Compound; Symmetry; Theory; Offset of the lowest direct gap above the band gap computed with DD-r²SCANH [eV]
SrSiO3; P212121; DD-r²SCANH with spin-orbit coupling; 0.12